At the r2SCAN+rVV10 level, Pd3Zn4 (No. 71) shows a highest plasma frequency of any direction of 7.92 eV and a difference between the highest and the lowest plasma frequency of 2.24 eV.
According to DFT-r2SCAN, K3TbCl6 (R3) has an electronic permittivity of 2.36, a lowest optical vibration at Γ of 62 cm⁻¹, a highest vibration at Γ, with the longitudinal shift of 267 cm⁻¹ and a mean frequency of the polar vibrations of 109 cm⁻¹.
According to r2SCAN+rVV10, AlI3 (No. 62) has a net moment of 0.00 μB/atom.
At the the Bethe-Salpeter equation (on r2SCAN's bands) level, BaCaCl8 (No. 12) shows a binding energy of the lowest singlet exciton by the Bethe-Salpeter equation of 2.774 eV, a height of the first bright exciton above the lowest singlet of 1919 meV, a total oscillator strength of the first bright exciton of 0.70 per nm³, a best-polarised oscillator strength of the first bright exciton of 2.1 per nm³ and a height of the lowest singlet exciton above the lowest triplet of 859.2 meV.
According to r2SCAN+rVV10, Na5S2Br (No. 156) has a net moment of 0.00 μB/atom.
At the DFT-r2SCAN level, Lu2RhPd (No. 225) shows a volume of 19.2 Å³/atom.
According to derived from perturbation theory for the dielectric response (r2SCAN), ZrTi2S6 (No. 12) has a largest principal Born charge of Zr of 9.52 e and a largest principal refractive index of 3.92.
At the DFT-r2SCAN level, HfH (No. 166) shows an energy of formation of -0.40 eV/atom.
At the DFT-r2SCAN level, CdTi(BO3)2 (No. 148) shows a highest vibration at Γ, without the longitudinal shift of 1220 cm⁻¹, a strongest Raman line between 120 and 400 cm⁻¹ of 384 cm⁻¹, a scattering efficiency of the strongest Raman line between 120 and 400 cm⁻¹ of 235.7 10⁻⁹ per cm and steradian, a scattering efficiency of all the Raman lines between 120 and 400 cm⁻¹, longitudinal ones aside of 336.7 10⁻⁹ per cm and steradian and a share of the strongest Raman line between 120 and 400 cm⁻¹ in the spectrum's area of 27 %.
At the r2SCAN+rVV10 level, K2HfS2F2 (Pbam) shows a calculated band gap of 2.25 eV.
At the r2SCAN+rVV10 level, Ag2TeO3 (No. 14) shows an energy of formation of -0.67 eV/atom.
According to G0W0@r2SCAN, sinoite (Si2ON2) has a least direct gap by G0W0 from r2SCAN of 7.63 eV and an excess of the least direct gap over the band gap by G0W0 from r2SCAN of 0.00 eV.
According to DFT-r2SCAN, NaMo6Se6S2 (No. 148) has an energy of formation of -0.76 eV/atom.
At the DFT-r2SCAN level, AuScS2 (No. 166) shows an electronic permittivity of 7.28.
According to DFT-r2SCAN, hexagonal BaZrSe3 (P63/mmc) has a calculated band gap of 0.00 eV.
At the a learned potential, harmonic, on a structure that the potential relaxed and DFT didn't level, Na3Al3B4O12 (No. 220) (element: Na) shows a lowest optical phonon at Γ (negative if imaginary) by a learned potential of 57 cm⁻¹, a highest phonon at Γ without the LO shift by a learned potential of 1439 cm⁻¹, a lowest phonon among the waves that double the cell (negative if imaginary) by a learned potential of 48 cm⁻¹, a most imaginary phonon (negative, or 0 if there is none) by a learned potential of 0 cm⁻¹, a top of the phonon spectrum by a learned potential of 1439 cm⁻¹ and a mean phonon frequency by a learned potential of 545 cm⁻¹.